First-principles data

compound  system  functional  remark  result
amorphous SiO$_2$ film surface with an areal OH density of 4.1/nm²  inhibitor layer of (3-aminopropyl)triethoxysilane (bound by APTES + H* → SiC7H18NO2* + C2H6O), 1.45 nm² cell  optB88-vdW//r²SCAN+rVV10  r2SCAN+rVV10 missed its lab check on layers' densities and losses; one patch of a glass that a learned potential made; the slab has a lower form  coverage at saturation, defined by site exhaustion or by further molecules gaining over 0.6 eV less than the first 1.4 molecules per nm²
amorphous HfO$_2$ film surface with an areal OH density of 6.7/nm²  inhibitor layer of butylphosphonic acid (bound by BuPO3H2 + OH* → PC4H10O3* + H2O), 1.19 nm² cell  optB88-vdW//r²SCAN+rVV10  r2SCAN+rVV10 missed its lab check on layers' densities and losses; one patch of a glass that a learned potential made; sensitive to the site; some protons have moved  coverage at saturation, defined by site exhaustion or by further molecules gaining over 1.2 eV less than the first 4.2 molecules per nm²
amorphous Al$_2$O$_3$ film surface with an areal OH density of 7.2/nm²  inhibitor layer of butylsilane (bound by SiH3(nBu) + H* → SiC4H11* + H2), 1.11 nm² cell  r²SCAN+rVV10  this method missed its lab check on layers' densities and losses; one patch of a glass that a learned potential made; sensitive to the site; the slab has a lower form  coverage at saturation, defined by site exhaustion or by further molecules gaining over 0.5 eV less than the first 2.7 molecules per nm²